[HSE06] Al1 As4 In3 (space group P-43m), vanadium at the aluminum position, alloy with ordered site occupancies: nearest-neighbour V–As distance, charge state 0 = 2.50 angstrom, off-centre displacement of the V atom at charge 0 = 0.01 angstrom
[r²SCAN] 3C-carborundum (space group F-43m), migration of the platinum interstitial, path: the lowest for long-range travel, charge +2 (remark: a rival form or path lies close; not checked against measurements): migration barrier at a hydrostatic volumetric strain of -1.5% = 2.217 eV, migration barrier at a hydrostatic volumetric strain of +1.5% = 2.405 eV, diffusion barrier with -2% equibiaxial strain applied in the (001) plane (most favourable orientation) = 1.719 eV, diffusion barrier with +2% equibiaxial strain applied in the (001) plane (most favourable orientation) = 2.134 eV, Em under [110] uniaxial stress at -1% strain (most favourable orientation) = 2.085 eV, Em under [110] uniaxial stress at +1% strain (most favourable orientation) = 2.276 eV